DFT results

crystal & symmetry & system & theory & remark & result \\
\hline
(211) cubic V4BS8 surface & F-43m, cubic & - & DFT-r2SCAN & - & surface energy σ 0.51 J/m² \\
BaMg2P2 & P-3m1 & - & DFT-r2SCAN & - & volume 25.1 Å^3/atom \\
triclinic Au2CSe & P1, triclinic & - & r²SCAN+rVV10 & - & density 11.03 g/cm³; energy relative to competing phases 55 meV atom⁻¹; E_coh 4.50 eV atom⁻¹; electronic density of states at the Fermi level N(EF) 0.19 per eV per atom \\
(041) orthorhombic Li2Pt5Al surface & Pbam, orthorhombic & - & DFT-r2SCAN & - & surface energy σ 1.55 J/m² \\
Na2NbSe3 & P-31m & bands: r2scan, kelvin: 300 & r²SCAN+DMFT on the frontier bands at 300 K, paramagnetic & - & paramagnetic gap from DMFT on the frontier bands 0.0 eV; screened local moment along a single axis in paramagnetic frontier-band DMFT 0.6 μ_B \\
(201) monoclinic V5CrGa3N3 surface & C2/m, monoclinic & - & DFT-r2SCAN & - & surface energy σ 1.92 J/m² \\
orthorhombic TaNb2Se5 & C222_1, orthorhombic & - & r²SCAN+rVV10 & the magnetic order is undecided & net magnetic moment μ 0.08 μB per atom \\
(100) chalcopyrite cadmium tin diarsenide surface & I-42d, tetragonal & - & r²SCAN+rVV10 & - & surface energy σ 0.73 J/m² \\
monoclinic PdP2S4 & P2_1/c, monoclinic & no spin & r²SCAN+rVV10 & - & density 3.44 g/cm³; E_coh 3.62 eV atom⁻¹ \\
Ba5Pb2Te4 & R-3m & - & DFT-r2SCAN & - & heat of formation -1.71 eV atom⁻¹ \\
Sr3SnO4 & Pbcm & - & DFT-r2SCAN & - & heat of formation -2.57 eV atom⁻¹ \\
tetragonal InTe & I4/mcm & (310) surface & r²SCAN+rVV10 & - & surface energy σ 0.35 J/m² \\
orthorhombic Ti3Ga5Si10 & Cmmm, orthorhombic & - & the learned potential PET-MAD, at its own relaxed structure and not DFT's & - & equilibrium volume predicted by a machine-learned interatomic potential 17.31 Å^3/atom; MLFF-predicted E_form after MLFF relaxation -0.138 eV atom⁻¹; formation energy with respect to competing phases, with relaxations and energies from the same ML interatomic potential 137 meV atom⁻¹ \\
(100) cubic Zn2RhIr3S8 surface & P-43m, cubic & - & DFT-r2SCAN & - & surface energy σ 1.06 J/m² \\
monoclinic PdCu2Sb2 & C2/m, monoclinic & - & r²SCAN+rVV10 & - & volume 18.6 Å^3/atom \\
(100) orthorhombic Cd2TaN3 surface & Cmc2_1, orthorhombic & - & DFT-r2SCAN & - & surface energy σ 0.97 J/m² \\
SrZnAl2S5 & P21212 & - & DFT-r2SCAN & - & volume 22.9 Å^3/atom \\
trigonal MgCdZnO3 & P3m1, trigonal & - & DFT-r2SCAN & - & heat of formation -1.89 eV atom⁻¹ \\
monoclinic PdPt3Cu6 & P2_1/m, monoclinic & - & DFT-r2SCAN & - & net magnetic moment μ 0.00 μB per atom \\
monoclinic BaIrO4 & Pm, monoclinic & - & DFT-r2SCAN & - & heat of formation -1.53 eV atom⁻¹ \\
cubic Ca3LaAs3 & P2_13, cubic & - & DFT-r2SCAN & - & heat of formation -1.51 eV atom⁻¹ \\
Ni2MnTiO6 & R3 & - & r²SCAN+U & - & density 5.40 g/cm³; energy relative to competing phases 47 meV atom⁻¹ \\
orthorhombic Co2CuGe3 & Pnma, orthorhombic & - & DFT-r2SCAN & - & volume 13.5 Å^3/atom \\
monoclinic TaPt2B & P2_1/m, monoclinic & - & DFT-r2SCAN & - & heat of formation -0.65 eV atom⁻¹ \\